Calculated properties

Within r²SCAN, MnCoSi4 [P4/mmm] is found to have a crystallographic density Dx of 5.04 g/cc, a signed distance to the hull of all other phases (positive above) of 69 meV/atom, a cohesive energy of 4.69 eV/atom and a N(EF) of 0.19 per eV per atom.
Lu11Y11Ag2O36 [P1] was studied in r²SCAN, where its magnetic moment per atom equals 0.0 μ_B/atom.